Simulation summary

At the DFT-HSE06 level, TlBa2BiS4 (P2/c) shows a calculated least direct gap of 2.32 eV. According to DFT-HSE06, PbTiO3 (R-3c) has a calculated least direct gap of 2.66 eV. At the DFT-HSE06 level, ThBr2Cl2 (C2/m) shows a calculated least direct gap of 4.89 eV. According to DFT-HSE06, NbRbB6O12 (R-3c) has a calculated least direct gap of 5.73 eV. At the DFT-HSE06 level, TlRb3Cl4 (P4/mmm) shows a calculated least direct gap of 5.20 eV. At the DFT-r2SCAN level, V2Tl2Rb2O7 (P-3m1) shows a calculated least direct gap of 2.71 eV. According to DFT-HSE06, GaGe2P (R3m) has a calculated least direct gap of 1.33 eV, a density of 4.71 g/cm³ and an energy above competing phases of 50 meV/atom. At the HSE06+D3 level, SnNH2F (P2_1/m) shows a calculated least direct gap of 3.36 eV and a density of 4.39 g/cm³.